Calculated properties

r2SCAN+rVV10 run on cubic TiRu(100)/cubic ScN(100) (remark: this method failed a lab check: work of separation) finished: work of separation = 3.99 J/m²
r²SCAN run on interface between Re3W and ZrO2 (remark: a learned potential made the glass) finished: work function of the parted electrode = 4.509 eV, unrelaxed work of separation = 3.072 J/m²
r2SCAN+rVV10 run on α-GaF3(10-14)/orthorhombic perovskite BaTiO3(010) finished: work of separation = 1.98 J/m², shortest distance across = 1.80 Å, interface dipole = 3.00 eV
r²SCAN run on AlN(000-1)–IrSn interface finished: interface energy = 2.10 J/m²
r2SCAN+rVV10 with HSE06 band edges run on cubic Lu2Ti2O7(110) deposited on cubic CsCl(110) finished: valence offset (film less substrate) = -0.37 eV, conduction offset (film less substrate) = -2.69 eV
HSE06 with spin–orbit coupling run on Zn0.6875Cd0.3125Se/ZnS0.125Se0.875 on GaAs(001) finished: electron barrier from the first layer into the second = 0.361 eV, hole barrier from the first layer into the second = 0.111 eV, calculated first layer's gap = 1.890 eV, calculated second layer's gap = 2.362 eV
r2SCAN+rVV10 run on hexagonal MoC(11-20)/fcc Co(111) finished: work of separation = 4.22 J/m², shortest distance across = 1.97 Å, contact potential = -0.90 eV
r2SCAN with HSE06 band edges run on ZnSe(110)–W interface (remark: this method failed a lab check: a barrier's change between two contacts on one III–V crystal; this method failed a lab check: a barrier's change between two nitrides or other such compounds on Si or Ge) finished: electron barrier = 0.65 eV, hole barrier = 1.64 eV
r²SCAN run on interface between crystalline W3NbC4 and HfO2, interfacial oxygen 4.5 nm⁻² (remark: a learned potential made the glass; this method failed its lab check) finished: effective work function = 4.303 eV
r2SCAN+rVV10 with HSE06 band edges run on cubic TiRu(110) contact on chalcopyrite CuAlTe2(110) (remark: this method failed a lab check: a barrier's change between two metals on one substrate) finished: electron barrier = 1.13 eV, hole barrier = 0.98 eV
r2SCAN+rVV10 with HSE06 band edges run on 1L-PtTeSe/1L-WSi2N4 (remark: this method failed a lab check: barrier for holes) finished: hole barrier from the lower sheet into the upper = -0.089 eV
r2SCAN+rVV10 run on Cmcm Hf3AlN(010) on F-43m GaN(110) finished: shortest distance across = 2.34 Å, interface dipole = 0.15 eV